Simulation summary

According to r²SCAN, the (010) surface of Na2CrF4 in P21/c (14.0 Å film) has a magnetic moment per atom of 0.6 Bohr magnetons per atom.
At the HSE12 level, IrNiO4 in I4_1md shows a magnetic moment per atom of 0.1 Bohr magnetons per atom.
According to HSE, the (010) surface of Cr2O3 (chromia) in Immm (5.8 Å film) (remark: not the ground state) has a magnetic moment per atom of 1.2 Bohr magnetons per atom.
According to GGA-PBEsol, the (10-10) surface of Pd5Ni in R32 (6.7 Å film) has a magnetic moment per atom of 0.4 Bohr magnetons per atom.
At the r²SCAN level, MnAu2Ga in Fm-3m shows a magnetic moment per atom of 1.1 Bohr magnetons per atom.
At the r²SCAN level, the (0001) surface of TiCo3 in P6_3/mmc (18.5 Å film) (remark: doubtful) shows a magnetic moment per atom of 0.7 Bohr magnetons per atom.
At the r²SCAN level, the (100) surface of FeRhPd in P4/nmm (4.0 Å film) shows a magnetic moment per atom of 1.6 Bohr magnetons per atom.
At the GGA-PBEsol level, a (001) film of MnNi2 (about 11 Å thick ({100} on the underlying cubic axes)) shows a magnetic moment per atom of 1.5 Bohr magnetons per atom.
According to MS1, a (001)-oriented slab of MnAl2Ge (about 8 Å thick (on the ordered crystal's own axes), with Tl for the outermost Al) has a magnetic moment per atom of 0.7 Bohr magnetons per atom.
According to GGA-PBEsol, the (110) surface of GdPtSi in I4_1md (11.6 Å film) has a magnetic moment per atom of 2.4 Bohr magnetons per atom.
At the LDA+U level, Eu2CN2Cl2 in C2/m shows a magnetic moment per atom of 2.0 Bohr magnetons per atom.
According to GGA-PBEsol, the (110) surface of CrTiZrN3 in I4mm (4.3 Å film) has a magnetic moment per atom of 0.3 Bohr magnetons per atom.